Computed values

With r²SCAN+rVV10//rev-vdW-DF2, we obtain for the reaction Ru(cymene)(tmm)* + O* → Ru(CH2C(CH)CH2)(cymene)* + OH* on Ru(0001) precovered with 7.5 O per nm² (1.59 nm² cell, cymene: p-cymene, tmm: trimethylenemethane) (remark: the same calculation in rev-vdW-DF2 missed its lab check on clean surfaces' barriers; the clean surface's cell may differ in width) a change in transition-state energy from the clean surface, with both energies relative to the gas of 0.68 eV.